Pb₄Se₂STe (Cm)
functional: PET-MAD-S 1.6 (machine-learned potential)
V/N: 30.2 A^3/atom

Ag₂HgSiTe₄ (I4̄2m)
functional: HSE
calculated E_gap: 0.64 eV

Al₂NiAu₂Zr₃Mg (Amm2), at the lattice parameters of MgZr₃Ir₂NiAl₂
functional: GGA-PBEsol
near-Fermi-level density of states (DOS, window half-width ≈ 0.2 eV): 0.628 states/eV per atom

Ni₂As (Fm3̄m)
functional: HSE
remark: without LO-TO splitting
maximum zone-center phonon frequency (no LO-TO splitting): 263 1/cm

La3CoSn (Pm-3m), -1.6% biaxial strain in the (111) plane
functional: SevenNet-l3i5 (machine-learned potential)
E(ε) − E(0): 2.872 meV per atom
average in-plane stress (tensile positive): -0.943 GPa

TiW₂Ta (Pm)
functional: r²SCAN
bulk resistivity at room temperature: 16.0 micro-ohm cm

Li2SrCaBi2 (P-3m1)
functional: GGA-PBEsol
lowest q = 0 optical phonon frequency ν_opt (minus sign if imaginary): 64.12 1/cm

PbCaAg₂Cl₆ (R3)
functional: r²SCAN
V/N: 26.9 A^3/atom